Computed values

GGA-PBEsol predicts that CuAsF4 (Cmmm) (under an applied pressure of 12 GPa) has a net moment of 0.04 μB/atom.
r²SCAN predicts that SrCo2HfO6 (R-3c) has a net moment of 0.00 μB/atom.
BLYP gives Cs2MnSnTe4 (Fddd) ([010] axis strained by +3.6%, remaining dimensions unchanged) a net moment of 0.62 μB/atom.
r²SCAN predicts that Co3In2O2 (R-3m) has a net moment of 0.12 μB/atom.
PBE+U gives Mg8FeCoO10 (Cm) a net moment of 0.35 μB/atom.
r²SCAN gives Sr2FeSnO6 (P4/mmm) a net moment of 0.39 μB/atom.
GGA-PBE predicts that Mn3Se2Te (P3m1) has a net moment of 1.57 μB/atom.
GGA-PBEsol predicts that CoFe (R-3m) (started as CuPt type) has a net moment of 2.06 μB/atom. As measured, CoFe (ordered CsCl type, Pm-3m) has a saturation moment per atom of 2.5 μB (298 K, atomically ordered, approximate value).
GGA-PBE gives WVO4 (Cmmm) ((010)-plane biaxial strain: -1%) a net moment of 0.35 μB/atom.
AM05 predicts that NiFe (R-3m) has a net moment of 1.61 μB/atom. Experiment gives Fe0.5Ni0.5 (alloy, Fm-3m) a saturation moment per atom of 1.56 μB (single crystal, 300 K, disordered, volume magnetization).
AM05 predicts that NiNbO4 (P2/c) has a net moment of 0.17 μB/atom.
r²SCAN gives CrTiN2 (P4/mmm) (uniaxial strain ∥ [001]: +3.6%) a net moment of 0.66 μB/atom.